Computed values

At the HSE level, a (110) slab of MgZrN2 (I4_1/amd, #141) (11.0 Å film) shows a calculated smallest direct gap of 1.911 eV.

At the HSE level, Cs2CaCl2I2 (I4/mmm, #139) shows a volume of 42.0 Å³ per atom.

At the GGA-PBEsol level, Sn substituting for Sb in In4PAsSb2 (P-4m2) (1 in 8) (remark: doubtful) shows a net spin moment of the cell of 0.248 μB and a largest spin moment on one atom of 0.047 μB.

At the HSE level, Mg4CuO5 (I4/mmm) shows a largest spin moment on one atom of 0.782 μB.

According to HSE, Mg substituting for Bi in SrPd2Bi (R-3m, #166) (1 in 8) (remark: doubtful) has a density of states within about 0.4 eV of the Fermi level of 0.353 states/eV per atom.

At the LDA level, a (001) slab of RuGeSi (P4/nmm, #129) (10.7 Å film) (remark: doubtful) shows a work function of 4.84 eV.

According to GGA-PBEsol, a (100) slab of lutetium cobaltite perovskite (Pnma, #62) (10.8 Å film) has an ionization energy of 4.91 eV.

According to GGA-PBEsol, Hf substituting for Ta in Ta3Zn2N (P4_132, #213) (1 in 12) has a substitution energy of -0.23 eV.

At the GGA-PBEsol level, a neutral Zn-on-Ti antisite in Ti3Ir2Zn3 (P-62m) (24-atom cell) shows a density of states within about 0.4 eV of the Fermi level of 0.615 states/eV per atom.

According to PET-MAD-S 1.6 (machine-learned potential), Zr4IrPt (P4/mcc) has a lowest optical phonon at the zone centre (negative if imaginary) of 67.64 cm⁻¹.

According to r²SCAN+D3(BJ)-ATM, a (110) slab of YAu8Al2 (C2/m, #12) (12.1 Å film) has a density of states within about 0.2 eV of the Fermi level of 0.326 states/eV per atom.

According to M08-SO, S substituting for Cl in ordered AgCl0.5Br0.5 (I-42d, #122) (1 in 8) (remark: doubtful) has a calculated widest gap near the Fermi level of 3.122 eV, a calculated gap between filled and empty levels of 3.122 eV, a net spin moment of the cell of 1 μB and a largest spin moment on one atom of 0.365 μB.

At the optB88-vdW level, a neutral As-on-Sb antisite (site 4 of 4) in GaAl5As2Sb4 (P3m1) (48-atom cell, from the pure elements) (remark: doubtful: it includes the strain energy of another functional's geometry) shows a formation energy of -0.74 eV.

According to HSE, Zr7NbNi (Fmm2, #42) has a formation energy of 0.14 eV per atom.

At the r²SCAN level, a (100) slab of ScGeSe (P4/nmm, #129) (5.5 Å film) shows a mean distance to the nearest neighbour of 2.565 Å, a distance between the film's outermost nuclei of 4.070 Å and a shortest distance between two atoms of 2.546 Å.

According to HSE, P substituting for N in Zr3InN2 (P63/mmc) (1 in 12) has a substitution energy of 1.94 eV.

According to r²SCAN, a (10-10) slab of ZrPtSi (P-62m, #189) (3.8 Å film) has a surface energy of 2.16 J/m².

According to r²SCAN+D3(BJ)-ATM, Te substituting for Cl in yttrium oxychloride (R-3m, #166) (1 in 8) has a net spin moment of the cell of 1 μB.

According to LDA, a neutral vacancy on the Se sublattice in ordered Mg0.75Cd0.25Se (P-43m, #215) (32-atom cell, from the pure elements) (remark: doubtful: it includes the strain energy of another functional's geometry) has a formation energy of 3.87 eV.

At the HSE level, Zn substituting for Cu in LaCu2Sb2S2O4 (Fmmm, #69) (1 in 6) (remark: doubtful: it includes the strain energy of another functional's geometry) shows a substitution energy of -1.31 eV.

At the HSE level, Hg2Zn4SSe5 (Cm, #8) shows a volume of 24.5 Å³ per atom.

According to GGA-PBEsol, Be4CdTe5 (I-4m2, #119) (remark: without LO-TO splitting) has a highest zone-center phonon of 516 cm⁻¹.

According to r²SCAN, a neutral Al vacancy (site 5 of 7) in CoAl3 (P-1) (32-atom cell) has a largest shift of a host atom of 1.564 Å.

At the PET-OMAD-S (machine-learned potential) level, a neutral In vacancy (site 2 of 3) in CaAg6In6 (C2/m) (26-atom cell, from the pure elements) shows a formation energy of 1.11 eV.

According to WC, the (010) surface of Al5P2As2Sb (Cm) (4.0 Å film) has an ionization energy of 5.52 eV.

At the rVV10 level, ZrPtSe2Te2 (P3m1, #156) shows a density of states within about 0.4 eV of the Fermi level of 0.271 states/eV per atom.

At the GGA-PBEsol level, In3GaAlSb5 (Imm2) shows a formation energy of -0.08 eV per atom.

At the HSE level, the (100) surface of AgHg2AlS4 (I-42m) (5.8 Å film) shows a surface energy of 0.36 J/m².

According to LDA, Co substituting for Cd in chalcopyrite cadmium tin phosphide (I-42d, #122) (1 in 8) has a net spin moment of the cell of 2.975 μB and a largest spin moment on one atom of 2.045 μB.

At the SevenNet-0 (machine-learned potential) level, B20 chromium monogermanide shows a formation energy of -0.08 eV per atom.

At the r²SCAN level, the (100) surface of LaAu2Zn2 (I4/mmm) (8.2 Å film) shows a work function of 3.64 eV.

At the GGA-PBEsol level, the (110) surface of Ti6C5 (C2/m) (8.7 Å film) shows a density of states within about 0.2 eV of the Fermi level of 0.420 states/eV per atom.